Computed values

PtNiCu2 (010) (#8) (4.0 Å film) was studied in DFT-PBEsol (remark: doubtful), where its spin polarisation of the electronic states near the Fermi level equals -48.61 %.
Within DFT-PBE, L21 VCo2Sn (110) (4.3 Å film) is found to have a spin polarisation of the electronic states near the Fermi level of -1.23 %.
Within DFT-PBE, MgMnGe (001) (#129) (19.3 Å film) (remark: doubtful) is found to have a spin polarisation of the electronic states near the Fermi level of -27.32 %.
MnAsO4 (#63) was studied in DFT (LDA) (remark: doubtful: the average over energy may be far from the value at the Fermi level itself, and can even change the other way), where its spin polarisation of the electronic states near the Fermi level equals 97.18 %.
A neutral Co vacancy in CoAl (P4/mmm) (under -0.5% of biaxial strain in the (001) plane, 32-atom cell) was studied in DFT-PBE (remark: doubtful), where its spin polarisation of the electronic states near the Fermi level equals 1.98 %.
Within DFT-PBEsol, NiFe (11-20) (#187) (8.6 Å film) (remark: doubtful) is found to have a spin polarisation of the electronic states near the Fermi level of -71.06 %.
Within LAK, Rb substituting for Ba in double perovskite Ba2MnMoO6 (Fm-3m) (25% Rb) (remark: doubtful: the average over energy may be far from the value at the Fermi level itself, and can even change the other way) is found to have a spin polarisation of the electronic states near the Fermi level of 90.64 %.
NiAs-type CrSb (10-10) (10.4 Å film) was studied in DFT (r2SCAN) (remark: doubtful: a reported test of magnetic order or of stability may not show what is said of it), where its spin polarisation of the electronic states near the Fermi level equals 66.57 %.
L12 PtNi3 (111) (10.6 Å film) was studied in DFT (LDA), where its spin polarisation of the electronic states near the Fermi level equals -63.89 % and its highest spin moment of any atom equals 0.691 μB.
HfVO4 (010) (#65) (6.7 Å film) was studied in revPBE (remark: doubtful), where its spin polarisation of the electronic states near the Fermi level equals 100 %.
Within PBE+U, the (100) facet of VO2(R) (9.2 Å film) is found to have a spin polarisation of the electronic states near the Fermi level of 100 % and a highest spin moment of any atom of 1.445 μB.
Within DFT-PBE, orthorhombic CoTe2 (Pnnm) is found to have a spin polarisation of the electronic states near the Fermi level of 0.92 % and a highest spin moment of any atom of 0.297 μB.
A (001)-oriented slab of Fe (about 8 Å thick, with Co for the outermost Fe) was studied in DFT-PBEsol, where its spin polarisation of the electronic states near the Fermi level equals -57.63 % and its highest spin moment of any atom equals 2.406 μB.
A (001)-oriented slab of Fe2NiO3 (about 13 Å thick, with Co for the outermost Fe) was studied in DFT-PBE, where its spin polarisation of the electronic states near the Fermi level equals -74.11 % and its highest spin moment of any atom equals 3.747 μB.
FePt2Hg (110) (#123) (8.1 Å film) was studied in DFT (r2SCAN) (remark: doubtful), where its spin polarisation of the electronic states near the Fermi level equals -60.49 %.
Fe2Co3Ni3 (#47) was studied in DFT-PBE, where its spin polarisation of the electronic states near the Fermi level equals -47.17 % and its highest spin moment of any atom equals 2.709 μB.